DFT results

α-cristobalite SiO2(101) with 4.9 single silanols per nm², reaction O-H* + BMe3 → O-BMe2* + CH4 (first ligand exchange), 1.63 nm² cell
functional: RPBE//r2SCAN+rVV10
remark: r2SCAN+rVV10 missed its lab check on barriers
energy barrier relative to the adsorbed reactants: 1.07 eV
E_TS relative to the separated reactants: 1.30 eV
reverse activation energy relative to the adsorbed products: 2.33 eV
effective activation barrier E_eff (maximum height of any state above any preceding state, desorption included): 1.30 eV

silicon (100)-(2×1) with a single chlorine on each dimer atom, etch step (*Si)2(*SiCl)Si• + HBr(g) → (*Si)2(*SiCl)SiBr + H(g) (the dangling bond taking Br from HBr), surface area of 1.18 nm² per cell
functional: HSE06-D3(BJ)//r2SCAN+rVV10 with a CCSD(T) cluster correction
remark: this method missed its lab check on barriers; semilocal DFT tends to lower or remove radicals' barriers
activation barrier relative to the adsorbed state: 0.78 eV
TS energy relative to separated reactants: 0.53 eV
reverse activation energy from the adsorbed products: 0.28 eV
max_(i<j) (E_j − E_i) along the reaction path, including desorption: 0.78 eV